Computed values

[Boltzmann transport in two models of scattering (r²SCAN's bands fitted to HSE06's, with spin-orbit coupling)] Ge2TeSe (R3m, no. 160), temperature: 900, bands: hse06, doping: 19: two-signed thermoelectric power at T = 900 K = 0.0 uV/K